Simulation summary

Crystal; Case; Functional; E_strain [meV per atom]; Half-trace of the in-plane stress tensor (compression negative) [GPa]
ZrAl3-type Pd3Mn; ε_biax = -2% in the (100) plane; CHGNet 0.3.0 (machine-learned potential); 2.452; -1.264